Computed values

GGA-PBEsol run on BeInAlSe4 [I-4] finished: elastic constant C13 = 35.94 GPa, elastic constant C33 = 66.22 GPa, elastic constant C44 = 35.81 GPa, Poisson's ratio (Hill average) = 0.262, longitudinal speed of sound in a polycrystal = 4.083 km/s, transverse speed of sound in a polycrystal = 2.319 km/s